Compound	Symmetry	Method	Result
UTc2Sn	Fm-3m	DFT (r2SCAN)	largest local moment 1.44 μB; saturation magnetization 0.00 T; magnitude of the spin polarization at the Fermi level 0.0 %; energy advantage of parallel spin alignment over the best alternative arrangement -35.8 meV per magnetic atom
V2B2C	R-3m	DFT (r2SCAN)	formation enthalpy -0.6 eV per atom
La2Mg2BeSi3	Amm2	DFT (r2SCAN)	volumetric mass density 4.12 g/cm3; energy above the convex hull of competing phases 4 meV per atom; atomization energy per atom 4.20 eV per atom; DOS at E_F 0.31 per eV per atom
DyZnSn	P6_3/mmc	DFT (r2SCAN)	formation enthalpy -0.7 eV per atom